Computed values

Formula	Space group	Case	Method	Calculated energy band gap [eV]
RhNi4Cu4	#139	(001) facet, 5.3 Å thick film	PBEsol+DMFT	0.00
Sc2C	#164	-	HSEsol	0.00
SrAuBiSe3	#11	(010) facet, 12.2 Å thick film	HSE06	1.76
TiCu8	#139	-	r²SCAN+D3(BJ)-ATM	0.00